DFT results

| compound | system | theory | rise of the SiHCl2 (at 346.19 fs) [Å] | rise of the SiHCl2 (at 477.92 fs) [Å] |
|---|---|---|---|---|
| H/Si(111) (initially one H atop each surface Si) with 5.2 × 10¹⁴ cm⁻² of added HCl | recoil ejection of SiHCl2 from the surface, SiHCl2 group with 1 Si–Si back-bond and its Si at 2.82 Å below the outermost atom, launched as a whole with 4.954 eV along the outward normal, 1.15 nm² surface cell, T = 0 K, single trajectory | r2SCAN molecular dynamics | 3.51 | 4.01 |